Computed values

We ran linear response in r²SCAN on ZrGeSi [C2/c] and found that its λ is 0.41.
We ran r²SCAN on the (10-1) facet of Mn₂GaGe [P2₁] and found that its work function is 4.64 eV.
We ran r²SCAN+rVV10 on AgCuSe₂ [C2/m] and found that its Λ_50 at 300 K (phonon BTE, r2SCAN) is 5.6 nm and its r2SCAN BTE 4ph share of heat-carrying phonon scattering at T = 300 K is 27.0 %.
We ran r²SCANh on AlTi₂O₅ [Cmc2₁] and found that its formation energy per atom is -3.29 eV per atom.